orthorhombic Sc$_3$BiSe$_2$ (space group Immm)
functional: PET-OMAD-S (machine-learned potential)
bulk modulus B: 75 GPa

orthorhombic LiSnNO (space group Pmmn)
functional: PBEsol
bulk modulus B: 115 GPa

orthorhombic PtCo$_5$Al$_6$ (space group Cmmm), at 8 gigapascals
functional: PBEsol
magnetic moment: 0.10 μ_B/atom

trigonal Sr$_2$MgSe$_3$ (space group P$\bar{3}$m1)
functional: LDA
hole conductivity effective mass (directional harmonic mean): 0.364 mₑ

B2 FeSi, -1.5% uniaxial strain parallel to [001]
functional: PET-OMAD-S (machine-learned potential)
average volume per atom: 10.1 Å^3/atom

tetragonal Y$_2$Mn$_3$RuSi$_4$ (space group P$\bar{4}$m2)
functional: PBEsol+DMFT
long-time d-shell moment in the paramagnet (maximum over sites): 2.465 μB
maximum instantaneous local moment of a d shell: 2.872 μB

InGaAl2O6 (space group Cm)
functional: r²SCAN
remark: without LO-TO splitting
highest-frequency Γ mode without LO–TO splitting: 843 cm⁻¹

cubic NaBaHgBi (space group F$\bar{4}$3m), ε$_{biax}$ = +1% in the (111) plane
functional: LMBJ
hole conductivity effective mass (directional harmonic mean): 0.651 mₑ

BaAlBr6 (space group Fm-3m), at 3 GPa
functional: PET-OMat-S (machine-learned potential)
average volume per atom: 41.2 Å^3/atom

orthorhombic SnPbGe$_4$Si$_{10}$ (space group Amm2), ε$_{biax}$ = +0.75% in the (010) plane
functional: r²SCAN
theoretical min. direct gap: 0.564 eV

rhombohedral VPt$_2$S$_6$ (space group R$\bar{3}$), AFM stacking of FM (0001) layers
functional: rVV10
theoretical bandgap: 0.00 eV

orthorhombic ordered Mg$_{0.5}$Zn$_{0.5}$SnAs$_2$ (space group Ama2)
functional: SevenNet-0 (machine-learned potential)
G$_{Hill}$: 14.04 GPa
VRH Young's modulus: 38.11 GPa
ω$_{max}$(Γ) of the simulation cell: 284.3 cm⁻¹
total energy with respect to the I$\bar{4}$-ordered phase: 20.03 meV/atom
isotropic Poisson ratio (VRH): 0.358
longitudinal sound speed in the polycrystalline material: 3.664 km s⁻¹

Ti4CuAl (space group P4/mmm), -1.5% biaxial strain in the (110) plane
functional: MACE-MPA-0 (machine-learned potential)
average volume per atom: 15.9 Å^3/atom

monoclinic HfTi$_2$Pt$_4$Sb$_4$ (space group C2)
functional: AM05
remark: doubtful: it includes the strain energy of another functional's geometry
total energy with respect to the I$\bar{4}$2m-ordered phase: -2.617 meV/atom

θ-Al$_2$Cu (space group I4/mcm), under uniaxial strain of -2.25% in the [100] direction, other dimensions fixed
functional: HSE06
remark: doubtful: the k-mesh, or the interpolation on it, may be too coarse
density of states within about 0.2 eV of the Fermi energy: 0.289 states/eV per atom

C6H3Cl3 (space group C2/c)
functional: GW (G₀W₀@r2SCAN)
theoretical min. direct gap: 6.409 eV